DFT (r2SCAN) gives SnInMg$_6$ (P4/mmm) a width of hyperbolic range of 0.00 eV and a mean interband ε2 from 800 to 2500 nm of 34.